Calculated properties

Q: What does HSE06 on r2SCAN geometries give for an O atom (neighbours Ga at 1.84 Å (which has 3 O), Zn at 1.95 Å (4 O), Zn at 2.09 Å (4 O), In at 2.56 Å (6 O); 3.19 Å from the defect) at an O vacancy (charge +1; the missing O was bonded to 1 Ga and 2 Zn; nearest metals Ga at 1.7 Å, Zn at 2.1 Å, Zn at 2.4 Å, Ga at 3.2 Å and Ga at 3.4 Å) in amorphous InGaZnO4 (a-InGaZnO4) (remark: a learned potential made the glass; it may ionize in a larger cell; this form is never the stable one in HSE06)?
A: The s contribution to the local spin moment in the PAW sphere is 0.006 electrons and the p spin population ρp inside the atom's PAW sphere is 0.051 electrons.

Task: estimate the rev-vdW-DF2//r2SCAN+rVV10 result for the reaction O-H* + AlMe2(OiPr) → O-AlMe(OiPr)* + CH4 (first ligand exchange) on (010)-oriented β-Ga2O3 with a hydroxylated surface, 5.8 terminal and 5.8 bridge-bonded OH per nm² (1.37 nm² surface cell) (remark: r2SCAN+rVV10 missed its lab check on barriers).
Answer: activation energy from the adsorbed state 0.63 eV, transition-state energy relative to the separated reactants -1.24 eV and reverse activation barrier measured from the adsorbed final state 2.12 eV

Q: What does DFT-HSE06 give for O-site P in alpha-aluminum oxide [R-3c]?
A: The r_min(P–Al), charge state q = -1 is 2.08 angstrom and the phosphorus displacement from the lattice site in the -1 charge state is 0.13 angstrom.

Q: What does r2SCAN+rVV10 give for one Nb atom on free-standing pristine monolayer 1T-SnS2 (remark: this method missed its lab check; may not be converged)?
A: The binding strength at the deepest site, measured from the isolated atom (positive if bound) is 7.53 eV, the saddle-point energy for passing through, measured from the free-atom limit is -3.61 eV, the energy at the most stable site relative to bulk Nb is -0.77 eV and the transition-state energy for passing through the sheet, relative to bulk Nb is 3.15 eV.

Q: What does B2GP-PLYP-D3(BJ)//ωB97X-D3(BJ) give for gaseous RuI(CO)3 (name: tricarbonyliodoruthenium) (remark: not checked against measurements; probably a little low, as the bonds to iodine come out too short)?
A: The electron affinity (vertical) is 2.97 eV and the negative-ion vertical detachment energy is 3.95 eV.

Task: estimate the ωB97M-V//ωB97X-D3(BJ) result for the gas-phase dissociative ionization e⁻ + BMe2(NMe3) → BMe2⁺ + NMe3 + 2 e⁻ (remark: not checked against measurements).
Answer: thermochemical onset at 0 K 6.87 eV

Q: What does PBEsol + non-self-consistent spin-orbit coupling on rescaled r2SCAN geometries give for a free-standing (11-20) nanofilm (thickness 1.76 nm) of hexagonal ruthenium metal [P63/mmc] (13-atomic-layer-thick film) (remark: functionals differ widely on its moments)?
A: The electronic density of states at the Fermi energy, N(EF) is 1.02 states/(eV atom).

Task: estimate the B3LYP-D4/C-PCM with 12 explicit outer waters result for [CeF2(H2O)6]²⁺ dissolved in water (triangular dodecahedron, spin multiplicity 1).
Answer: average cerium–fluorine bond length 2.092 angstrom, d_avg(Ce–OH₂) 2.509 angstrom, number of hydrogen bonds accepted from the solute by outer-shell water molecules 12 and no. of H-bonds accepted from outer H₂O 4

Task: estimate the B2GP-PLYP-D3(BJ)//ωB97X-D3(BJ) result for the process e⁻ + GeCl3(NSi2H6) → GeCl3 + NSi2H6⁻ (dissociative attachment, gas phase) (remark: not checked against measurements).
Answer: thermochemical onset at 0 K 1.04 eV

Q: What does ωB97M-V/SMD//B3LYP-D4 with no outer waters give for the aqueous complexation reaction [Y(H2O)8]³⁺ + H2PO4⁻ = [Y(H2PO4)(H2O)7]²⁺ + H2O (ligand, in any protonation state: phosphate) (remark: this method missed its lab check; the method's mean absolute error on like measurements is 8.1 log units)?
A: The base-10 logarithm of the binding constant K at 25 °C is 5.8 and the standard molar Gibbs energy of reaction at 25 °C is -33.1 kJ mol⁻¹.

Task: estimate the LAK on r2SCAN geometries result for an In atom (bonded to 5 O; 3.94 Å from the defect) at an O vacancy (charge 0; the missing O was bonded to 1 In, 2 Ga and 1 Zn; nearest metals Ga at 1.6 Å, In at 1.7 Å, Ga at 2.5 Å, Zn at 2.6 Å and In at 3.8 Å) in amorphous 1:2:1 indium-gallium-zinc oxide (remark: such values missed their lab check, which had only other elements; a learned potential made the glass).
Answer: C_Q(¹¹⁵In) 303 MHz

Task: estimate the r2SCAN+rVV10 result for the reaction HfI4 → HfI3* + I* on bare tungsten(110) (1.13 nm² supercell) (remark: this method missed its lab check on barriers).
Answer: activation barrier from the adsorbed state 0.34 eV and transition-state energy relative to the separated reactants -5.19 eV

Q: What does PBEsol + Boltzmann transport with a constant mean free path give for alpha-La3Al11 (r2SCAN-optimized geometry with lattice parameters a < b < c) (remark: not checked against measurements)?
A: The orbital MR (B ⊥ I, Bλ = 100 T nm, three-axis average) is 7.0 %, the orbital MR (B ⊥ I, Bλ = 1000 T nm, three-axis average) is 110 %, the longitudinal Lorentz-force magnetoresistance Δρ/ρ0 (three-axis mean, B × mean free path = 100 T nm) is 3.8 % and the longitudinal Lorentz-force magnetoresistance Δρ/ρ0 (three-axis mean, B × mean free path = 1000 T nm) is 40 %.

Task: estimate the DFT-PBEsol result for In-doped wurtzite GaN with In on 16.7% of cation sites ((0001)-oriented film at +3% biaxial strain, single Ga40In8N48 special quasirandom structure, monodomain) (remark: the same calculation in r2SCAN+rVV10 missed its lab check).
Answer: d33,f along the film normal 4.26 pm/V

Task: estimate the scalar-relativistic LDA result for a single gas-phase pair of neutral Te and Ir atoms (lowest state identified, spin-unrestricted SCF) (remark: unlike r2SCAN's).
Answer: number of excess majority-spin electrons at a distance of 2 Å 1

Q: What does transition-state theory on optB88-vdW//r2SCAN+rVV10 give for tricarbonyl(trimethylenemethane)ruthenium adsorbed on a full inhibitor layer of pyridine (bound by pyridine + H* → C5H6N*; 1.4 per nm²) on a-TiO2 slab with 4.1 surface OH per nm² (supercell area 1.46 nm², p_gas = 10 Pa) (remark: not checked against measurements; one patch of a glass that a learned potential made; the reference layer relaxed to a lower form; with estimated vibrations)?
A: The log10 of the fractional coverage of physisorbed or chemisorbed intact molecules in equilibrium with the gas at 250 °C, not counting reactions is -6.1.

Q: What does optB88-vdW//rev-vdW-DF2 give for the dissociation of adsorbed CH3O into adsorbed CH3 and O on the Al/Sc-terminated Al3Sc(111) surface (remark: the same calculation in rev-vdW-DF2 missed its lab check)?
A: The activation energy from the adsorbed reactant is 0.96 eV.

Task: estimate the r2SCAN+rVV10 result for one Kr atom in hydrogen-free a-SiOC containing 9 at.% carbon (Si42C10O64 cell) (lowest-energy interstitial site of one cell, centre 3.57 Å from the nearest pristine host atom, shortest contact with the host Kr···O 3.57 Å, static configuration) (remark: the glass is a bond-switching model).
Answer: harmonic vibrational frequency of the guest's highest mode with the glass atoms frozen 40 1/cm, 2nd highest harmonic eigenfrequency of the guest with the glass immobilised 30 1/cm and 3rd highest harmonic frequency of the guest (host atoms fixed) 20 1/cm

Q: What does DFT-PBEsol give for interstitial O in a stack of amorphous Ta2O5 sandwiched between TiN(001) electrodes (at a depth of 2.2 Å into the electrode from interface 1, 8.6×10¹³ cm⁻²) (remark: one site in one model; the defect moves or rebonds away from this site; not checked against measurements)?
A: The formation energy at the metal gate Fermi level, chemical potential from O2 molecules is 0.43 eV.

Q: What does DFT-r2SCAN give for interstitial O in amorphous In-Ga-Zn oxide (In:Ga:Zn = 3:2:1) (charge 0, as a peroxide ion, with O bonded to In at 2.13 Å, and O bonded to In at 2.26 Å, In at 2.36 Å, In at 2.37 Å) (remark: a learned potential made the glass)?
A: The internuclear separation of the bonded O–O pair is 1.492 angstrom, the maximum harmonic wavenumber ν̃_max of the defect atoms, host held fixed is 842 1/cm and the ⟨q_Bader⟩ of those O atoms is -0.71 e.

Q: What does scalar-relativistic CCSD(T) give for an isolated pair of neutral Kr and W atoms (lowest electronic state found, relative to the separate atoms) (remark: not checked against measurements; lacks spin-orbit coupling, which matters here)?
A: The interaction energy at a separation of 1.1 Å is 144.5 eV, the interaction energy at a separation of 1.2 Å is 95.07 eV, the interaction energy at a separation of 1.3 Å is 63.72 eV, the interaction energy at a separation of 1.4 Å is 43.08 eV, the interaction energy at a separation of 1.5 Å is 28.90 eV and the interaction energy at a separation of 1.6 Å is 19.38 eV.

Task: estimate the r2SCAN + T-matrix and Boltzmann transport result for Si-site Sc in 4H-silicon carbide (4H, Si(k) site, q = -1, defect concentration 1×10²⁰ cm⁻³, free-carrier scattering neglected, directionally averaged) (remark: this method missed its lab check on dopants that give free carriers).
Answer: κ_lat at 300 K with the defects modeled as pure mass disorder 339 W/(m K)

Task: estimate the DFT (LDA) result for magnesium-doped bulk ZnO in the graphite-like hexagonal phase (sheets held planar, 50% total doping on a cation basis, alternating doped and undoped sheets) (Zn24Mg24O48 supercell, zero stress) (remark: not checked against measurements).
Answer: cell length a 3.430 angstrom and c-axis lattice constant 4.224 angstrom

Task: estimate the r2SCAN+rVV10 result for interstitial Na in 2H-tungsten disulphide.
Answer: Q_Bader(Na), q = +1 0.84 e